Simulation summary

* H-Ge(110) surface with each top Ge atom singly terminated, etch step (*Ge)(*GeH)2GeH + Br2(g) → (*Ge)(*GeH)GeHBr + *GeHBr (Br2 breaking the Ge-Ge chain bond), simulation box with 1.36 nm² in-plane area: r2SCAN+rVV10 length of the new Ge-Br bond in the product (shorter of two) 2.34 Å, length of the new Ge-Br bond in the product (longer of two) 2.34 Å